DFT results

Calculations on an intermediate of the gas-phase oxidative addition Ru(C2H5)Cp(CO) + CH4 → RuH(C2H5)(CH3)Cp(CO) (singlet, with both the old and the new bonds) with ωB97X-D3(BJ) yield a scissile C–H bond distance of 1.14 angstrom, a MBO of the C–H bond that breaks in the reaction of 0.81, a d(Ru–C) for the bond formed by the reaction of 2.57 angstrom, a MBO(Ru–C) for the bond formed during the reaction of 0.24, a d(Ru–H) for the bond formed by the reaction of 1.87 angstrom and a MBO(Ru–H) for the bond formed during the reaction of 0.18. With r²SCAN+rVV10//rev-vdW-DF2, we obtain for cleavage of CHNH* into CH* and NH* on γ-TiAl(110) terminated by Al (remark: the same calculation in rev-vdW-DF2 missed its lab check; the slab's lower magnetic state isn't used) an activation energy from the adsorbed reactant of 0.35 eV. With HSE06 on r²SCAN geometries, we obtain for antimony replacing nitrogen at the intrinsic stacking fault on the (111) plane in gallium nitride in F$\bar{4}$3m (charge 0) (remark: not checked against measurements) a ΔE$_{seg}$ (site adjacent to the fault plane, nearest position, negative = segregation favored) of 0.155 eV and a segregation energy at the lowest-energy site near the fault (negative = bound) of -0.029 eV. Calculations on interstitial F in HfO2 in Pca21 (in the lowest form on its migration path) with PBEsol (remark: not checked against measurements) yield a relaxation volume ΔV$_{rel}$ of the -1 charge state, Fermi energy at the valence band edge of 6.2 Å³ and a V$_{rel}$ (q = -1, E$_{F}$ = CBM) of 4.4 Å³. Calculations on SiHMe3 adsorbed on Mo(110), with half a layer of O in threefold hollows (2×1) (coverage 0.89 per nm², intact) with r²SCAN+rVV10 (remark: at best metastable, as a reacted form is lower in r2SCAN+rVV10) yield a net Bader charge of the adsorbate of 0.09 e and a change in work function on adsorption (ΔΦ) of -0.90 eV. With PBEsol (partly with r²SCAN force constants) + T-matrix and Boltzmann transport, we obtain for As on Si's site in beta-Si3N4 in P63/m (charge -1, As relaxed off the site, like an interstitial beside a vacancy, no free-carrier scattering, 1e20 defects/cm³) (remark: the same calculation in r2SCAN missed its lab check on dopants that give free carriers; the defect's scattering is probably a little low; may not be converged in the phonon mesh; this method makes the pure crystal's conductivity far too high) a 300 K lattice thermal conductivity k$_{⊥c}$ of 53.5 W/mK and a κ$_{L}$ ∥ c at 300 K of 96.3 W/mK. With r²SCAN+rVV10, we obtain for tetrakis(tert-butoxo)hafnium adsorbed on a-TiO$_{2}$ with an OH site density of 4.1 sites/nm² (1.46 nm² cell) (remark: crowded by its periodic images; one patch of a glass that a learned potential made) a shift in the slab cell's dipole moment caused by adsorption (positive end towards vacuum counted as positive) of 0.30 e Å, a ZPVE contribution to the adsorption energy of 0.11 eV and a harmonic adsorption entropy at 250 °C and 1 bar of -271 J/(mol K). Calculations on Cr3Si-type Nb$_{3}$Si (r2SCAN structure) with r2SCAN (remark: the lattice has imaginary phonons at 295 K in one or more functionals) yield a specific Sharvin conductance, (001) plane of 0.749 ×10¹⁵ S/m², a specific Sharvin conductance, (110) plane of 0.804 ×10¹⁵ S/m² and a specific Sharvin conductance, (111) plane of 0.824 ×10¹⁵ S/m². With B2GP-PLYP-D3(BJ)//ωB97X-D3(BJ), we obtain for gaseous Ta(OEt)3 (name: triethoxotantalum) (remark: not checked against measurements; spin-contaminated; the ion is at best metastable) an EA_ad of -0.53 eV and a vertical photodetachment energy of the anion of 0.40 eV. Calculations on the 3-layer microtwin on (111) in germanium in Fd$\bar{3}$m (both faces together, repeated every 59 Å) with r2SCAN (remark: not checked against measurements) yield a calculated band gap of the perfect crystal of 0.355 eV. Calculations on CH$_{3}$C(CH$_{2}$)NH$_{2}$ on Al-terminated θ-CuAl$_{2}$(001) with optB88-vdW//rev-vdW-DF2 (remark: the same calculation in rev-vdW-DF2 missed its lab check) yield an adsorption energy (negative values indicate binding) of -1.89 eV and an E$_{form}$ (ref. CH$_{4}$(g), NH$_{3}$(g), H$_{2}$(g)) of 1.33 eV. Calculations on the second transition state in the aqueous oxidation of the Si-H bond of SiH(SiH3)2-H (a cluster model of silicon) by H2O2 (3 further explicit waters, etchant at 1 mol/L, multistep oxidation; at this point: H-O forms, Si-H breaks and O-O breaks) with B3LYP-D4/C-PCM yield a length of the Si–H bond to the leaving group of 1.551 angstrom and an absolute value of the imaginary frequency of 558 cm^-1. With r2SCAN, we obtain for an O atom (bonded to 1 In, 1 Ga and 2 Zn; 3.73 Å from the defect) at an O vacancy holding two H (charge +2; as one H on metal and a hydroxyl; the missing O was bonded to 2 In and 1 Zn; nearest metals In at 2.0 Å, Zn at 2.5 Å, Zn at 2.8 Å, Zn at 3.7 Å and Ga at 4.0 Å) in low-density amorphous InGaZnO$_{4}$ (4.75 g/cm³) (remark: such values missed their lab check; a learned potential made the glass; includes a lasting rearrangement of the glass) a NQCC C_Q for ¹⁷O of 3.74 MHz and a η$_{Q}$ of 0.69. With PBEsol on rescaled r²SCAN geometries, we obtain for a F interstitial in palladium silicide in P$\bar{6}$2m (under 1 bar of F2, if no compound forms) (remark: not checked against measurements; beyond the dilute limit, so only a formal value) a log10 of the equilibrium concentration of dissolved F in atoms per host atom at 100 °C of 4.5, a log10 of the equilibrium concentration of dissolved F in atoms per host atom at 400 °C of 0.6 and a log10 of the equilibrium concentration of dissolved F in atoms per host atom at 800 °C of -1.2. Calculations on a B interstitial in zinc-blende gallium arsenide in F$\bar{4}$3m (in the lowest form on its migration path) with HSE06 (remark: a rival form or path lies close; the same calculation in r2SCAN missed its lab check) yield a P$_{min}$ (q = +1, E$_{F}$ at VBM), lowest principal value of the elastic dipole tensor P$_{ij}$ (P > 0 for expansion) of 0.7 eV, a middle eigenvalue of the elastic dipole tensor, charge state +1, E$_{F}$ at the valence band maximum (positive for lattice expansion) of 7.9 eV and a largest elastic dipole eigenvalue at charge +1, Fermi energy at the valence-band maximum (positive if the lattice expands) of 16.6 eV. With r²SCAN+rVV10, we obtain for Pt6 cluster on Cu(111) (unreacted with the surface) (remark: this method missed its lab check; a larger cell may hold a lower, longer shape) an energy of the heaped or upright form less the flat-lying form of 1.44 eV. With HSE06 on r²SCAN geometries, we obtain for a Ga atom (neighbours O at 1.82, 1.86 and 1.93 Å; nearest metal Ga at 3.13 Å; 1.81 Å from the defect) with the most spin in its sphere at an O vacancy (charge +1; the missing O was bonded to 3 Ga; nearest metals Ga at 1.8 Å, Ga at 2.0 Å, Ga at 2.3 Å, Ga at 3.2 Å and Ga at 3.7 Å) in amorphous Ga-Zn oxide (Ga:Zn = 5:1) (remark: not checked against measurements; a learned potential made the glass; this method's Ga and In couplings were 30 to 70% too small in two measured radicals; the isotropic part lacks core polarization; this form is never the stable one in HSE06) a ⁶⁹Ga Fermi-contact hyperfine constant of 2387 MHz, a ⁶⁹Ga hyperfine tensor principal component with the smallest absolute value of 2313 MHz, a principal ⁶⁹Ga HFCC (middle in magnitude) of 2314 MHz and a gallium-69 principal hyperfine parameter A of largest magnitude of 2532 MHz. With r2SCAN, we obtain for silicon carbide in F$\bar{4}$3m (in shear on (111) along [11-2], other stresses relaxed) a τ$_{true}$ at shear strain γ = 1.4% of 2.27 GPa, a τ$_{true}$ at shear strain γ = 3.5% of 5.49 GPa, a τ$_{true}$ at shear strain γ = 7% of 10.3 GPa, a τ$_{true}$ at shear strain γ = 10.5% of 14.5 GPa, a τ$_{true}$ at shear strain γ = 14% of 18.1 GPa and a τ$_{true}$ at shear strain γ = 17.5% of 21.1 GPa. Calculations on a surface Ni atom (bonded to 6 Al and 3 Ni, and to S of the adsorbate; 0.1 Å above the adsorbate-free surface's top heavy atom) beside reacted SF6 (split into F3S (on Ni) and 3 × F (on Al)) on clean (110) surface of NiAl (coverage 1.08 per nm²) with PBEsol ΔSCF on r²SCAN+rVV10 geometries (remark: its lab check passed, but had no case like this; other products may be lower) yield an E$_{B}$(Ni 2p3/2) (E$_{F}$ = 0, calibrated to one experimental line) of 853.70 eV and a ΔBE(Ni 2p3/2) vs. the substrate peak of 0.83 eV. With ωB97M-V//ωB97X-D3(BJ), we obtain for gaseous BCpCl2 (name: dichloro(cyclopentadienyl)borane) (remark: not checked against measurements) a vertical ionization energy of 8.65 eV, an adiabatic IP of 8.35 eV, an EA_ad of 0.82 eV and a vertical photodetachment energy of the anion of 1.62 eV. With PBEsol ΔSCF on r²SCAN+rVV10 geometries, we obtain for a C atom (bonded to 2 H, N and C; one of 4 alike) of intact adsorbed SiH2(NEt2)2 on bare (001) surface of C54-TiSi$_{2}$ (coverage 0.64 per nm²) (remark: not checked against measurements; the thin slab distorts; the surface is metastable, as it has a lower form; partly dissociated, with a bond stretched by over 18%) a core-level C 1s binding-energy shift (relative to C bonded to 2 H, N and C in gaseous SiH2(NEt2)2, after adding the adsorbate-free surface's work function) of -1.75 eV. With r²SCAN+rVV10, we obtain for SiCl$_{4}$ on the α-cristobalite SiO$_{2}$(101) facet with 4.9 F atoms per nm² (coverage 0.61 per nm², intact) a net Bader charge of the adsorbate of 0.02 e and an adsorption-induced vacuum level shift of -0.09 eV. Calculations on the conversion of Sc(CH$_{3}$CH(CH$_{2}$)CH$_{3}$)Br$_{2}$ + H to ScBr$_{2}$ + CH$_{3}$CH(CH$_{3}$)CH$_{3}$ (all species adsorbed) on the Al/Sc termination of Al$_{3}$Sc(111) with harmonic transition-state theory on RPBE//rev-vdW-DF2 (remark: the saddle is only one stage's, and another may be higher; DFT didn't follow the whole path) yield a 200 °C forward rate constant per site at unit coverages, log10(k/s⁻¹) of 6.3, a 300 °C forward rate constant per site at unit coverages, log10(k/s⁻¹) of 7.5, a 400 °C forward rate constant per site at unit coverages, log10(k/s⁻¹) of 8.4 and a lg(k$_{rev}$/s⁻¹) at 300 °C, site-normalised, unit coverages of 4.4. With PBE0-D3(BJ), we obtain for the gas-phase reaction Co(tmeda)Cl2 → CoCl2 + tmeda (tmeda: tetramethylethylenediamine) (remark: not checked against measurements) a molar enthalpy of reaction at 298 K of 211.0 kJ mol⁻¹ and a ΔS at 298 K and 1 bar of 174 J/(mol K).